Calculated properties

| formula | symmetry | method | result |
|---|---|---|---|
| CsLa4Zn2GeAsO5 | P21/m | r²SCAN | calculated least direct gap 0.28 eV |
| Mg2BN2Br | P-6m2 | r²SCAN | formation energy -1.18 eV per atom |
| MnCoB8 | P2/m | r²SCAN | formation energy -0.13 eV per atom |
| Pr2Co2Al | C2/c | r²SCAN | formation energy -0.12 eV per atom |